Simulation summary

| compound | symmetry | functional | enthalpy of formation [eV/atom] |
|---|---|---|---|
| BaAg<sub>2</sub>SiS<sub>3</sub>Se | P2<sub>1</sub>, no. 4 | DFT-PBEsol | -0.89 |
| Co3Al2 | P4/mmm | optPBE-vdW | -0.45 |